Simulation summary

compound; space group; system; functional; remark; result
Zr₀.₇₆₇Hf₀.₂₃₃C; No. 225; chemically disordered alloy; r2SCAN; -; formation energy per atom -1.02 eV per atom
spinel CoCr₂O₄(110); -; outermost layer half a layer of O, subsurface half a layer of Cr, half a layer of O and CoCrO₂, from the bulk band edges; r²SCAN+U; -; CBM depth below vacuum 3.32 eV
rutile HfO₂; No. 136; C substituting for O, in the growth that favours it most; r²SCAN with HSE06 band edges; further charges may be stable; formation energy (charge -2, Fermi level at VBM) 10.64 eV
Hg₂BeTe₃; No. 36; Co substituting for Hg; r²SCAN+rVV10 with HSE06 band edges; -; "charge-state transition level (0/−1) referenced to the VBM 0.90 eV; charge-state transition level (0/−1) under the CBM 0.32 eV"
BeGeN₂; No. 33; C substituting for N, site 4a at 0.09 0.63 0.39; r²SCAN with HSE06 band edges; -; "ZPL energy for electron capture by the 0 charge state 3.44 eV; dFC (electron capture, initial charge state 0) 0.83 eV; avg. phonon energy (e⁻ capture at q = 0) 84 meV; Huang–Rhys factor (lower bound) for electron capture in the 0 charge state 9.9; classical nonradiative multiphonon (NMP) barrier for electron capture in charge state 0 2.04 eV; Eem (radiative e⁻ capture, initial charge 0) 2.61 eV"
monoclinic Ga₂S₃; -; F substituting for S, site 4a at 0.2 0.09 0.63; HSE06; -; "charge-state transition level (+1/−1) referenced to the VBM 1.96 eV; charge-state transition level (+1/−1) under the CBM 0.98 eV"
Sr₀.₅Ba₀.₅S₃; No. 113; chemically disordered alloy; r²SCAN+rVV10; -; "enthalpy of mixing 4.2 meV/atom; regular-solution coefficient of the mixing energy 0.067 eV per shared site; ρ_calc 3.71 g/cm^3; V/V_Vegard − 1 0.3 %"
C₁₅H₁₆AgN₃O₃S(010); No. 2; outermost layer H (out of 3 H), subsurface H, half a layer of C, C, 2 H, H, C, 2 H (out of 3 H) and C, from the bulk band edges; HSE06; -; CBM depth below vacuum 1.15 eV
Hf4TaC5; R-3m; (10-11) surface, ending in C over Hf, C, Hf, C and Ta and, on the other side, ending in Hf over C, Hf, C and Ta; r2SCAN; -; "surface energy γ̄ (mean of top and bottom surfaces) 3.81 J m-2; azimuthally averaged mean surface stress (tensile > 0) -0.2 N/m"
BaYCuTe₂Se; No. 63; Te monovacancy, in the growth that favours it most; r²SCAN+rVV10 with HSE06 band edges; further charges may be stable; "formation energy (charge +2, Fermi level at VBM) 1.58 eV; formation energy (charge +1, Fermi level at VBM) 2.35 eV; formation energy (charge 0, Fermi level at VBM) 3.17 eV"
NaInS₂(101̄1); No. 166; outermost layer half a layer of Na, subsurface S; r2SCAN; -; outward displacement of the outermost Na atoms relative to the slab centre -0.15 Å
AuCu3-type ScPd₃(110); -; outermost layer half a layer of Pd, subsurface ScPd; r2SCAN; -; mean in-plane tensile surface stress 1.1 N/m